First-principles data

1. 1T-SnS2, (0001) plane strained biaxially by +1%: r2SCAN+rVV10 volume 23.3 Å^3/atom
2. ordered Sc0.25In0.75N (Cm, #8), (001) plane strained biaxially by +1.6%: PBEsol volume 15.4 Å^3/atom